{"compound": "reactant complex (RC) of the protolysis ZrCl4(g) + PH3(g) → Zr(PH2)Cl3(g) + HCl(g)", "system": "2S+1 = 1", "method": "ωB97X-D3(BJ)", "entropy at 298 K and 1 bar relative to the separated reactants [J/(mol K)]": -135.9, "total Hirshfeld charge on the first reactant's atoms [e]": -0.23}
{"compound": "reactant complex of the gas-phase abstraction Ru(cymene)(tmm) + CH3 → Ru(cyclo[C(CH(CH2)(CH3))CHCHC(CH3)CHCH])(tmm) + CH4", "system": "doublet; cymene: p-cymene, tmm: trimethylenemethane", "method": "ωB97X-D3(BJ)", "entropy at 298 K and 1 bar relative to the separated reactants [J/(mol K)]": -93.8, "total Hirshfeld charge on the first reactant's atoms [e]": -0.01, "net spin population on the first reactant's atoms": 0.03}
{"compound": "gas-phase InF3 + Si2Cl6 silylation product complex before separation into In(SiCl3)F2 and SiCl3F", "system": "2S+1 = 1", "method": "ωB97X-D3(BJ)", "entropy at 298 K and 1 bar relative to the separated reactants [J/(mol K)]": -151.3, "total Hirshfeld charge on the first reactant's atoms [e]": -0.27}
{"compound": "reactant complex (RC) of the protolysis NiCl2(g) + HBr(g) → NiBrCl(g) + HCl(g)", "system": "triplet multiplicity", "method": "ωB97X-D3(BJ)", "entropy at 298 K and 1 bar relative to the separated reactants [J/(mol K)]": -104.0, "total Hirshfeld charge on the first reactant's atoms [e]": -0.25, "net spin population on the first reactant's atoms": 1.93}
{"compound": "reactant complex of the gas-phase abstraction Al(CH3CH(CH3)O)(CH3)2 + Br → Al(CH3C(CH3)O)(CH3)2 + HBr", "system": "multiplicity: doublet", "method": "ωB97X-D3(BJ)", "entropy at 298 K and 1 bar relative to the separated reactants [J/(mol K)]": -117.9, "Al-Br distance (additional bond between the two reactants) [Å]": 2.28, "Al-Br Mayer bond order (additional bond between the two reactants)": 1.07, "total Hirshfeld charge on the first reactant's atoms [e]": 0.23, "net spin population on the first reactant's atoms": 0.96}
{"compound": "intermediate of the gas-phase ligand exchange TaCp(CO)4 + AlCl3 → TaCl(CO)4 + AlCpCl2", "system": "S = 0, new bonds formed and old bonds not yet broken", "method": "ωB97X-D3(BJ)", "entropy at 298 K and 1 bar relative to the separated reactants [J/(mol K)]": -185.4, "Ta-Cl distance (additional bond between the two reactants) [Å]": 2.67, "Ta-Cl Mayer bond order (additional bond between the two reactants)": 0.35, "total Hirshfeld charge on the first reactant's atoms [e]": 0.01}
{"compound": "post-reactive complex for RhCl(CO)2 + BBr3 → RhBr(CO)2 + BBr2Cl (ligand exchange, gas phase)", "system": "2S+1 = 1", "method": "ωB97X-D3(BJ)", "entropy at 298 K and 1 bar relative to the separated reactants [J/(mol K)]": -179.1, "Rh-Br distance (additional bond between the two reactants) [Å]": 2.48, "Rh-Br Mayer bond order (additional bond between the two reactants)": 0.55, "total Hirshfeld charge on the first reactant's atoms [e]": 0.10}
{"compound": "complex of MoI3 with SiCl3I produced in the gas-phase abstraction reaction between MoI4 and SiCl3", "system": "spin quartet", "method": "ωB97X-D3(BJ)", "entropy at 298 K and 1 bar relative to the separated reactants [J/(mol K)]": -167.1, "Mo-Cl distance (additional bond between the two reactants) [Å]": 2.70, "Mo-Cl Mayer bond order (additional bond between the two reactants)": 0.30, "total Hirshfeld charge on the first reactant's atoms [e]": -0.23, "net spin population on the first reactant's atoms": 2.94}